First-principles data

LaScNb2O8 in C2
functional: LDA
volume: 11.8 Å³/atom